| compound | symmetry | system | functional | remark | ΔE_sub [eV] |
|---|---|---|---|---|---|
| tetragonal Cu₂ZnGeTe₄ | No. 82 | boron dopant on a zinc site, substitution level 1/5 | r²SCAN+rVV10 | - | 2.57 |
| monoclinic ordered Cd0.5Zn0.5S0.25Te0.75 | #6 | Al_Zn (next to 4 Te), 1/8 substitution | DFT-PBEsol | doubtful | 0.82 |
| trigonal SiC (silicon carbide) | #156 | Te_Si (site 4 of 5), 1/20 substitution | DFT-PBEsol | - | 6.77 |
| orthorhombic Sr2SnO4 (strontium orthostannate) | #64 | Ta_Sr, 1/8 substitution | DFT-r2SCAN | - | 3.27 |
| delafossite PdCoO2 | R-3m | Fe substituting for Pd, 1 in 7 | DFT-r2SCAN | doubtful: the run may have ended in a false, metastable or unconverged electronic or spin state | -0.38 |
| SiN2 | Pa-3 | Au substituting for Si, 1 in 8 | DFT-HSE06 | - | 8.88 |
| Ga3Al4P2As5 | R3m | Te substituting for As (site 1 of 5), 1 in 15 | DFT-r2SCAN | - | 1.44 |
| BaCaZnSe3 | Cmcm | Na substituting for Ca, 1 in 6 | DFT-PBEsol | - | 3.12 |